First-principles data

Crystal & Symmetry & Case & Theory & Remark & Result \\
\hline
TiNbC2 & Pmm2 & on the lattice of WNbC2 & r²SCAN & without LO-TO splitting & ω$_{max}$(Γ) 595 cm⁻¹ \\
BaPb$_{2}$F$_{6}$ & #71 & - & HSE06 & - & calculated E$_{g}$ (direct) 6.308 eV \\